tetragonal BaSrCa2Au (space group P4/mmm) by r²SCAN → imaginary part of the dielectric constant due to interband transitions at 0.5 eV 39, imaginary part of the dielectric constant due to interband transitions at 0.75 eV 25, imaginary part of the dielectric constant due to interband transitions at 1 eV 24, imaginary part of the dielectric constant due to interband transitions at 1.25 eV 21, imaginary part of the dielectric constant due to interband transitions at 1.5 eV 14, imaginary part of the dielectric constant due to interband transitions at 2 eV 7.5
monoclinic Au2P3 (space group C2/m) by r²SCAN → imaginary part of the dielectric constant due to interband transitions at 0.5 eV 1.7, imaginary part of the dielectric constant due to interband transitions at 0.75 eV 2.2, imaginary part of the dielectric constant due to interband transitions at 1 eV 3.5, imaginary part of the dielectric constant due to interband transitions at 1.25 eV 7.7, imaginary part of the dielectric constant due to interband transitions at 1.5 eV 9.7, imaginary part of the dielectric constant due to interband transitions at 2 eV 13